Computed values

WC gives Mn3Ir [P63/mmc] (+4.5% uniaxial strain along [1-100]) a DOS near E_F (about ±0.2 eV) of 1.091 states/eV per atom. r2SCAN gives NiFe2 [No. 227] a DOS near E_F (about ±0.2 eV) of 0.668 states/eV per atom, a spin polarisation of the electronic states near the Fermi level of -27.20 % and a largest local spin magnetic moment μ_spin of 2.668 Bohr magnetons. r2SCAN predicts that WTaS2Se2 [No. 156] ((0001)-plane biaxial strain: -1.5%) (remark: doubtful: the average over energy may be far from the value at the Fermi level itself, and can even change the other way) has a DOS near E_F (about ±0.2 eV) of 0.412 states/eV per atom. LDA predicts that ScGe2GaTe5 [P3m1] has a DOS near E_F (about ±0.2 eV) of 0.410 states/eV per atom. PBE predicts that VMoS4 [No. 187] (same cell size and shape as MoVSe4) (remark: doubtful: the average over energy may be far from the value at the Fermi level itself, and can even change the other way) has a DOS near E_F (about ±0.2 eV) of 0.243 states/eV per atom. PBE gives TaWSe4 [P-6m2] a DOS near E_F (about ±0.2 eV) of 0.430 states/eV per atom. PBE predicts that tetragonal rutile vanadium(IV) oxide ((001)-plane biaxial strain: +2.4%) has a DOS near E_F (about ±0.2 eV) of 0.554 states/eV per atom, a spin polarisation of the electronic states near the Fermi level of 92.73 %, a largest local spin magnetic moment μ_spin of 0.840 Bohr magnetons, a strain energy of 13.65 meV/atom and an average in-plane stress (σ_xx + σ_yy)/2 (tensile > 0) of 8.783 GPa. PBE predicts that Au3CdNiSe4 [P-43m] (on the lattice of Ag3CdNiSe4) has a DOS near E_F (about ±0.2 eV) of 0.715 states/eV per atom, a spin polarisation of the electronic states near the Fermi level of -0.17 % and a largest local spin magnetic moment μ_spin of 0.518 Bohr magnetons. PBE+D3(BJ) gives Sb2GaP2As [No. 156] (remark: doubtful: it relaxed to a cell whose proportions differ from the given one's by over 8%) a DOS near E_F (about ±0.2 eV) of 0.253 states/eV per atom. LDA predicts that Ti2CN [No. 25] ((100)-plane biaxial strain: +1.2%) has a DOS near E_F (about ±0.2 eV) of 0.765 states/eV per atom and an avg. Fermi velocity v_F of 2.191 10⁵ m/s. PW91 predicts that Cu2Mn2AsP [P4mm] (remark: not the ground state) has a DOS near E_F (about ±0.2 eV) of 0.632 states/eV per atom, a spin polarisation of the electronic states near the Fermi level of -16.58 % and a largest local spin magnetic moment μ_spin of 2.440 Bohr magnetons. PW91 predicts that Pt3Zn3AlSn [Amm2] has a DOS near E_F (about ±0.2 eV) of 0.296 states/eV per atom. r²SCAN+SOC gives Au2LiSb2 [No. 139] a DOS near E_F (about ±0.2 eV) of 0.250 states/eV per atom. GFN1-xTB (tight binding) gives PbSi4C3Ge2 [No. 119] a DOS near E_F (about ±0.2 eV) of 0.066 states/eV per atom, a G_VRH of 65.14 GPa, a modulus of elasticity (Hill average) of 166.2 GPa, an elastic constant C11 of 229.3 GPa, an elastic constant C12 of 60.31 GPa and an elastic constant C13 of 89.43 GPa. LDA gives titanium(III) nitride [No. 225] (same cell size and shape as ZrN) a DOS near E_F (about ±0.2 eV) of 0.568 states/eV per atom, an avg. Fermi velocity v_F of 5.589 10⁵ m/s, a G_VRH of 91.08 GPa, a modulus of elasticity (Hill average) of 205.0 GPa, an elastic constant C11 of 162.0 GPa and an elastic constant C12 of 55.90 GPa. As measured, unstrained TiN (cubic, Fm-3m) has a shear modulus of 192 GPa and a Young's modulus of 370 GPa. r²SCAN+rVV10 predicts that SnCdSeTe [No. 187] has a DOS near E_F (about ±0.2 eV) of 0.176 states/eV per atom. PBEsol predicts that Co2GeSi2 [No. 139] has a DOS near E_F (about ±0.2 eV) of 0.698 states/eV per atom. MS2 predicts that ordered AuGa0.5Al1.5 [No. 47] (P = 9 GPa) has a DOS near E_F (about ±0.2 eV) of 0.366 states/eV per atom. LDA gives Zn3Ni3Ge2 [No. 6] ((001)-plane biaxial strain: +1%) a DOS near E_F (about ±0.2 eV) of 0.399 states/eV per atom. LDA gives FePdNi [Imm2] (-3% uniaxial strain along [010], other dimensions held) a DOS near E_F (about ±0.2 eV) of 0.720 states/eV per atom, an avg. Fermi velocity v_F of 3.692 10⁵ m/s, a spin polarisation of the electronic states near the Fermi level of -51.45 % and a largest local spin magnetic moment μ_spin of 2.819 Bohr magnetons. WC predicts that WC-type tantalum(IV) carbide has a DOS near E_F (about ±0.2 eV) of 0.837 states/eV per atom and an avg. Fermi velocity v_F of 3.652 10⁵ m/s. PBEsol gives α-Sr2CrO4 [I4/mmm] a DOS near E_F (about ±0.2 eV) of 0.374 states/eV per atom, a spin polarisation of the electronic states near the Fermi level of 90.23 % and a largest local spin magnetic moment μ_spin of 1.764 Bohr magnetons. WC predicts that bcc elemental iron [No. 229] ((001)-plane biaxial strain: +3%) has a DOS near E_F (about ±0.2 eV) of 0.970 states/eV per atom, an avg. Fermi velocity v_F of 3.849 10⁵ m/s, a spin polarisation of the electronic states near the Fermi level of 44.14 %, a largest local spin magnetic moment μ_spin of 2.239 Bohr magnetons and a strain energy of 19.39 meV/atom. In the lab, unstrained Fe (Im-3m) shows an ordered moment of 2.18 μB (for Fe, spin moment, 3d plus 4s, neutron diffraction). LDA gives In4N3As [No. 38] ((010)-plane biaxial strain: +2%) a DOS near E_F (about ±0.2 eV) of 0.113 states/eV per atom, a strain energy of 7.674 meV/atom and an average in-plane stress (σ_xx + σ_yy)/2 (tensile > 0) of 3.402 GPa.